CsCl-type potassium iodide(110) slab, 6.1 Å film by PBE → mean distance to the nearest neighbour 3.638 Å, distance between the film's outermost nuclei 3.178 Å, shortest distance between two atoms 3.638 Å
GeSi5 (P-1, No. 2), As-on-Ge substitution (As_{Ge}), 1 in 4 by PBE → substitution energy 0.4 eV
pyrite-type palladium diselenide(110) slab, 6.6 Å film by PBE → mean distance to the nearest neighbour 2.434 Å, distance between the film's outermost nuclei 6.394 Å, shortest distance between two atoms 2.380 Å
ordered PbTe0.75Se0.25 (Pm-3m, No. 221) by PBE → volume 34 Å³ per atom
ZrSSe (P3m1, No. 156), 2D sheet, 2 layers by r2SCAN+D3(BJ) (remark: doubtful) → electron affinity 5.1 eV
nickel oxide(001) slab (Fm-3m, No. 225), 6.1 Å film by PBE (remark: not the ground state) → net magnetic moment 0.5 μB per atom
intermetallic W6Mo(11-20) slab (R-3, No. 148), 17.9 Å film by EAM (force field) → surface energy 3.0 J/m²
CdCl2, neutral Cl vacancy in a sheet, under +0.8% of biaxial strain in its plane, 36-atom cell by PBE+D4 (remark: doubtful) → ionization potential 5.2 eV
rutile titanium dioxide, W-on-Ti substitution (W_{Ti}), 1 in 8 by PBEsol → lattice constant a 4.629 Å, lattice constant c 2.943 Å, mean distance from the doped site to its 6 nearest neighbours 1.948 Å, change in volume per atom 1.521 %
cobalt titanate (R-3, No. 148) by PBE+rVV10L (remark: doubtful: it includes the strain energy of another functional's geometry) → formation energy -2.2 eV per atom [expt.: formation enthalpy = -1207.5 kJ/mol (trigonal, 298 K)]
orthorhombic dicalcium stannide(001) slab, 4.8 Å film by optB88-vdW (remark: doubtful: it includes the strain energy of another functional's geometry) → surface energy 0.9 J/m²
In5AlAsNSb4 (Pm) by r2SCAN → mean distance from As to its 4 nearest neighbours 2.641 Å, mean distance from N to its 4 nearest neighbours 2.310 Å
PdAu (R-3m), (11-20) surface, 5.6 Å film by PBEsol (remark: doubtful) → density of states within about 0.2 eV of the Fermi level 1.038 states/eV per atom
HfSiC2(10-10) slab (P6_3mc, No. 186), 8.8 Å film by HSE06@PBE → electron affinity 3.6 eV
ZrTi2SnTe8 (zirconium titanium tin telluride) (P2/m, No. 10) by PBE+D3(BJ) → lattice constant a 6.378 Å, lattice constant b 7.802 Å, lattice constant c 6.774 Å, density 6.535 g/cm³, mean distance to the nearest neighbour 2.796 Å, β of the conventional cell 90.46 °
AgIn (C2/m), (100) surface, 12.2 Å film by PBEsol → work function 4.2 eV
SrPtGe3 (I4mm), Ca substituting for Sr, 11.1% Ca by r2SCAN → density of states within about 0.4 eV of the Fermi level 0.303 states/eV per atom
GaAl2SbAs2 (P3m1), (11-20) surface, 8.4 Å film by PBE → mean distance to the nearest neighbour 2.505 Å, distance between the film's outermost nuclei 7.309 Å, shortest distance between two atoms 2.463 Å
L12 Ni3Fe (Pm-3m), (111) surface, 6.0 Å film by WC → density of states within about 0.2 eV of the Fermi level 0.979 states/eV per atom, largest spin moment on one atom 2.905 μB
Mo2Ni3P (molybdenum nickel phosphide) (P6_3/mmc, No. 194) by PBEsol → lattice constant a 4.698 Å, lattice constant c 7.324 Å, density 9.464 g/cm³, mean distance to the nearest neighbour 2.412 Å, shortest distance between two atoms 2.286 Å [expt.: a = 4.688, c = 7.601 Å (MgZn2 type, X-ray diffraction), density = 9.15 g/cm³ (MgZn2 type, X-ray density, X-ray diffraction)]
ordered Mg0.5Cd0.5Cl2 (C2/m, No. 12), 2D sheet, 1 layer by PET-OMAD-S+D3(BJ) (machine-learned potential) → cleavage energy 0.3 J/m²
CdH2 (cadmium hydride) (Fm-3m, No. 225), (111) face, 11.7 Å film by PBE (remark: doubtful: it includes the strain energy of another functional's geometry) → surface energy -0.4 J/m²
HfNbSnS6 (P3m1), neutral Hf vacancy, 36-atom cell, from the pure elements by r2SCAN (remark: doubtful: it includes the strain energy of another functional's geometry) → formation energy 9.6 eV
VNbC2 (vanadium niobium carbide) (R-3m, No. 166), (10-10) face, 3.5 Å film by PBE → work function 3.9 eV